At the r²SCAN level, interstitial O in a-InGaZnO₄ at a reduced density of 4.75 g/cm³ (charge -2, as an oxide ion, with O bonded to Ga at 1.86 Å, Ga at 1.98 Å, Zn at 2.03 Å) (remark: a learned potential made the glass) shows a highest harmonic wavenumber of the defect's atoms, with the host held of 615 cm-1 and a Bader charge of that O of -1.32 e.